Simulation summary

Q: What does PBEsol on HSE06 geometries give for the niobium-lutetium pair (Nb_Hf–Lu_Hf) in m-hafnium oxide (charge -1, spin 1/2, about C1 symmetry, nucleus: O with 1 Nb at 2.02 Å and 2 Hf at 2.07 to 2.12 Å, 2.02 Å from the atom with the most spin)?
A: The a_iso(¹⁷O) is 4.00 MHz, the ¹⁷O dipolar hyperfine coupling T (A∥ = a_iso + 2T) is -3.47 MHz and the Voronoi atomic spin population ρ is 0.033 electrons.

Q: What does PBEsol on HSE06 geometries give for cobalt replacing lanthanum (Co_La) in hexagonal lanthanum oxide (charge +2, spin 3, about Cs symmetry, nucleus: O with 1 Co at 1.79 Å and 3 La at 2.61 to 2.77 Å, 1.79 Å from the atom with the most spin) (remark: a lower, rearranged state exists; not a gapped ground state in this method)?
A: The a_iso(¹⁷O) is -7.99 MHz, the ¹⁷O dipolar hyperfine coupling T (A∥ = a_iso + 2T) is 1.46 MHz, the C_Q(¹⁷O) is 1.98 MHz and the Voronoi atomic spin population ρ is 0.470 electrons.

Task: estimate the r²SCAN on HSE06 geometries result for the vacancy-nitrogen pair (v_Al–N_O) in θ-alumina (charge -1, spin 1/2, on the Al site with 4 O at a mean 1.77 Å and the O site with 3 Al at a mean 1.79 Å, about C1 symmetry, nucleus: O with 4 Al at 1.90 to 1.95 Å, 2.59 Å from the atom with the most spin) (remark: this charge is never the stable one; in a test radical the isotropic part was over 25% off the all-electron value).
Answer: a_iso(¹⁷O) -10.5 MHz and ¹⁷O dipolar hyperfine coupling T (A∥ = a_iso + 2T) -4.00 MHz

Task: estimate the DD-PBE0 on HSE06 geometries result for Y on Hf's site next to interstitial H in HfSiO4 (I41/amd) (charge +1, spin 1/2, about C1 symmetry, nucleus: O with 1 Si at 1.68 Å, 1 Hf at 2.18 Å and 1 Y at 2.63 Å, with the most spin).
Answer: a_iso(¹⁷O) -55.4 MHz, ¹⁷O dipolar hyperfine coupling T (A∥ = a_iso + 2T) -95.6 MHz, C_Q(¹⁷O) -10.3 MHz and Voronoi atomic spin population ρ 0.604 electrons

Q: What does r²SCAN on HSE06 geometries give for the vacancy-silver pair (v_Zn–Ag_Zn) in wurtzite zinc oxide (P6₃mc) (charge +1, spin 1, about C1 symmetry, nucleus: O with 3 Zn at 1.96 to 2.00 Å and 1 Ag at 2.25 Å, 6.22 Å from the atom with the most spin) (remark: the ground state is unsure; in a test radical the isotropic part was over 25% off the all-electron value)?
A: The a_iso(¹⁷O) is 1.55 MHz and the ¹⁷O dipolar hyperfine coupling T (A∥ = a_iso + 2T) is 1.18 MHz.

Task: estimate the DD-PBE0 on HSE06 geometries result for chromium replacing hafnium (Cr_Hf) in HZO (Pc) (polar orthorhombic phase, Hf and Zr in alternate (001) planes, charge +1, spin 1/2, about C1 symmetry, nucleus: O with 1 Cr at 1.83 Å, 1 Hf at 2.09 Å and 1 Zr at 2.24 Å, 1.83 Å from the atom with the most spin) (remark: may be spin-contaminated).
Answer: a_iso(¹⁷O) 3.90 MHz, ¹⁷O dipolar hyperfine coupling T (A∥ = a_iso + 2T) -5.48 MHz, C_Q(¹⁷O) -3.90 MHz and Voronoi atomic spin population ρ 0.001 electrons

Task: estimate the DD-PBE0 on HSE06 geometries result for the lithium-iron pair (Liᵢ–Fe_Ga) in monoclinic gallium oxide (charge +1, spin 5/2, on the Ga site with 6 O at a mean 2.00 Å, about C1 symmetry, nucleus: O with 1 Li at 1.83 Å, 2 Ga at 1.87 to 2.04 Å and 1 Fe at 2.00 Å, 2.0 Å from the atom with the most spin).
Answer: a_iso(¹⁷O) -12.7 MHz, ¹⁷O dipolar hyperfine coupling T (A∥ = a_iso + 2T) -2.39 MHz, C_Q(¹⁷O) 4.35 MHz and Voronoi atomic spin population ρ 0.106 electrons

Q: What does hybrid DFT (HSE06) give for lead replacing zirconium (Pb_Zr) in monoclinic zirconia (charge +1, spin 1/2, about C1 symmetry, nucleus: O with 2 Zr at 2.07 to 2.18 Å and 1 Pb at 2.11 Å, 3.03 Å from the atom with the most spin)?
A: The a_iso(¹⁷O) is -0.60 MHz, the ¹⁷O dipolar hyperfine coupling T (A∥ = a_iso + 2T) is -3.17 MHz, the C_Q(¹⁷O) is -5.34 MHz, the asymmetry of the EFG tensor is 0.33, the Voronoi atomic spin population ρ is 0.015 electrons and the local p-channel spin population (PAW-sphere projection) is 0.014 electrons.

Task: estimate the hybrid DFT (HSE06) result for the hafnium-hafnium pair (Hf_Ge–Hf_Ge) in α-quartz germanium dioxide (P3₁21) (charge +1, spin 1/2, about C1 symmetry, nucleus: O with 2 Hf at 2.09 to 2.13 Å, with the most spin) (remark: a lower, rearranged state exists).
Answer: a_iso(¹⁷O) -44.1 MHz, ¹⁷O dipolar hyperfine coupling T (A∥ = a_iso + 2T) -126 MHz, C_Q(¹⁷O) -14.7 MHz, asymmetry of the EFG tensor 0.29, Voronoi atomic spin population ρ 0.865 electrons and s-orbital spin population in the atom's PAW sphere 0.012 electrons

Q: What does hybrid DFT (HSE06) give for the titanium-lithium pair (Ti_Mg–Li_Mg) in cubic magnesium oxide (Fm3̄m) (charge 0, spin 1/2, about Cs symmetry, nucleus: O with 1 Ti at 1.97 Å, 4 Mg at 2.08 to 2.18 Å and 1 Li at 2.24 Å, 1.97 Å from the atom with the most spin)?
A: The a_iso(¹⁷O) is 2.98 MHz, the ¹⁷O dipolar hyperfine coupling T (A∥ = a_iso + 2T) is -0.43 MHz, the C_Q(¹⁷O) is 0.61 MHz, the asymmetry of the EFG tensor is 0.08, the Voronoi atomic spin population ρ is -0.008 electrons and the s-orbital spin population in the atom's PAW sphere is -0.001 electrons.

Task: estimate the PBEsol on HSE06 geometries result for the vacancy-silicon pair (v_O–Si_Y) in cubic yttrium oxide (Ia3̄) (charge +2, spin 1/2, on the Y site with 6 O at a mean 2.28 Å, about C1 symmetry, nucleus: O with 1 Si at 1.68 Å and 3 Y at 2.46 to 2.76 Å, 2.46 Å from the atom with the most spin).
Answer: a_iso(¹⁷O) -15.0 MHz, ¹⁷O dipolar hyperfine coupling T (A∥ = a_iso + 2T) -1.78 MHz, C_Q(¹⁷O) -3.66 MHz and Voronoi atomic spin population ρ 0.042 electrons

Task: estimate the r²SCAN on HSE06 geometries result for yttrium replacing zirconium (Y_Zr) in tetragonal zirconium silicate (I4₁/amd) (charge 0, spin 1/2, about C1 symmetry, nucleus: O with 1 Si at 1.66 Å and 2 Zr at 2.22 to 2.29 Å, 2.32 Å from the atom with the most spin) (remark: the defect's images may have set the spin's place; in a test radical the isotropic part was over 25% off the all-electron value).
Answer: a_iso(¹⁷O) -58.6 MHz and ¹⁷O dipolar hyperfine coupling T (A∥ = a_iso + 2T) -52.3 MHz

Task: estimate the r²SCAN on HSE06 geometries result for Mg on Si's site next to S on O's site in alpha-quartz SiO2 (P3221) (charge +1, spin 1/2, about C1 symmetry, nucleus: O with 1 S at 1.59 Å and 1 Si at 1.72 Å, 1.59 Å from the atom with the most spin) (remark: this charge is never the stable one; in a test radical the isotropic part was over 25% off the all-electron value).
Answer: a_iso(¹⁷O) -23.9 MHz and ¹⁷O dipolar hyperfine coupling T (A∥ = a_iso + 2T) -23.7 MHz

Q: What does hybrid DFT (HSE06) give for the fluorine-tungsten pair (Fᵢ–W_In) in monoclinic IGZO (P2/m) (Ga and Zn ordered in rows, charge +1, spin 1/2, on the In site with 6 O at a mean 2.19 Å, about Cs symmetry, nucleus: O with 1 W at 2.02 Å, 1 Zn at 2.08 Å and 2 In at 2.23 to 2.24 Å, 2.02 Å from the atom with the most spin, mean of 2 alike) (remark: sensitive to the k-mesh)?
A: The a_iso(¹⁷O) is -4.84 MHz, the ¹⁷O dipolar hyperfine coupling T (A∥ = a_iso + 2T) is -5.36 MHz, the C_Q(¹⁷O) is 1.58 MHz, the asymmetry of the EFG tensor is 0.32, the Voronoi atomic spin population ρ is 0.048 electrons and the local p-channel spin population (PAW-sphere projection) is 0.013 electrons.

Task: estimate the hybrid DFT (HSE06) result for cobalt replacing titanium (Co_Ti) in anatase titanium dioxide (I4₁/amd) (charge 0, spin 1/2, about C2v symmetry, nucleus: O with 1 Co at 1.92 Å and 2 Ti at 1.92 Å, 1.92 Å from the atom with the most spin) (remark: a lower, rearranged state exists).
Answer: a_iso(¹⁷O) 0.78 MHz, ¹⁷O dipolar hyperfine coupling T (A∥ = a_iso + 2T) 3.12 MHz, Voronoi atomic spin population ρ -0.022 electrons and local p-channel spin population (PAW-sphere projection) -0.019 electrons

Q: What does PBEsol on HSE06 geometries give for the oxygen-titanium pair (Oᵢ–Ti_Si) in 4H-silicon carbide (4H polytype, charge +1, spin 1/2, on the quasi-cubic site of Si, about Cs symmetry, nucleus: O with 1 C at 1.37 Å, 1 Si at 1.69 Å and 1 Ti at 1.93 Å, part of the defect, 1.37 Å from the atom with the most spin)?
A: The a_iso(¹⁷O) is -0.24 MHz, the ¹⁷O dipolar hyperfine coupling T (A∥ = a_iso + 2T) is -9.53 MHz, the C_Q(¹⁷O) is 8.24 MHz and the Voronoi atomic spin population ρ is 0.059 electrons.